First-principles data

| Crystal | Symmetry | Functional | Calculated DD-RSH-CAM minimum direct gap minus fundamental gap [eV] |
|---|---|---|---|
| AlP3N6 | Ia-3 | DD-RSH-CAM | 0.26 |
| As2Cl5 | P-1 | DD-RSH-CAM with spin-orbit coupling | 0.02 |
| cubic AlF3 | Im-3 | DD-RSH-CAM | 0.00 |
| rhombohedral AlRhO3 | R3c | DD-RSH-CAM with spin-orbit coupling | 0.12 |
| cubic K4Ni3Si12P8 | Pm-3n | DD-RSH-CAM | 0.01 |
| orthorhombic Pb3Hf2S7 | Cmc21 | DD-RSH-CAM with spin-orbit coupling | 0.09 |
| tetragonal LiCaCuSiS4 | I-4 | DD-RSH-CAM with spin-orbit coupling | 0.00 |
| tetragonal ThOSe | P4/nmm | DD-RSH-CAM with spin-orbit coupling | 0.00 |
| orthorhombic LaAlN2 | Pna21 | DD-RSH-CAM with spin-orbit coupling | 0.08 |
| cubic CaY2O4 | Fd-3m | DD-RSH-CAM with spin-orbit coupling | 0.10 |
| BeSiO3 | Cc | DD-RSH-CAM | 0.04 |
| tetragonal KGaTe2 | I4/mcm | DD-RSH-CAM with spin-orbit coupling | 0.41 |
| orthorhombic CuBe2BS4 | Pnma | DD-RSH-CAM with spin-orbit coupling | 0.19 |
| cubic YHF2 | Fm-3m | DD-RSH-CAM with spin-orbit coupling | 0.34 |
| Al2Ti2SnSi2O13 | P312 | DD-RSH-CAM with spin-orbit coupling | 0.07 |
| RbZnBrCl2 | Pnma | DD-RSH-CAM with spin-orbit coupling | 0.00 |
| calcite-type GaBO3 | - | DD-RSH-CAM with spin-orbit coupling | 0.00 |
| rhombohedral BaTiO3 | - | DD-RSH-CAM with spin-orbit coupling | 0.33 |
| NH4In4IBr4 | P21/m | DD-RSH-CAM with spin-orbit coupling | 0.26 |
| monoclinic CaHgO2 | C2/m | DD-RSH-CAM with spin-orbit coupling | 0.67 |
| CH2BN | Pmm2 | DD-RSH-CAM | 0.05 |
| Bi2O3 | Iba2 | DD-RSH-CAM with spin-orbit coupling | 0.32 |
| orthorhombic MgB4 | Pnma | DD-RSH-CAM | 0.39 |
| monoclinic SrPdH4 | C2/c | DD-RSH-CAM with spin-orbit coupling | 0.63 |